Task: estimate the DFT (r2SCAN) result for InAs (space group F-43m) doped with 2.8×10²⁰ cm⁻³ P occupying 1.56% of the As sublattice (periodically repeated neutral dopants, r2SCAN+rVV10 lattice constants of the pristine host, site symmetry -43m) (remark: not checked against measurements).
Answer: avg. NN bond length at the P atom 2.571 angstrom, P off-centering distance 0.00 angstrom and mean undoped-host bond length at the substitution site 2.634 angstrom